Calculated properties

- MFM capacitor at V = 0 (film: Pca21 HfO2 (111), both electrodes: Ru (0001)), 6 cation planes thick, hcp Ru strained to fit the film, abrupt single-domain model, polarization counted from cubic fluorite, with 1 O added for each outermost cation at its top interface, polarized away from the top interface, at the interface that the polarization points away from: r2SCAN+rVV10 (remark: not checked against measurements; the film reconstructed here) areal density of O(film)–Ru(electrode) contacts 33.4 per nm², closest O(film)···Ru(electrode) contact 1.99 angstrom, mean separation of film O and electrode Ru atoms in contact across the interface 2.04 angstrom, areal density of Hf(film)–Ru(electrode) contacts 11.1 per nm², closest Hf(film)···Ru(electrode) contact 3.59 angstrom, mean separation of film Hf and electrode Ru atoms in contact across the interface 3.75 angstrom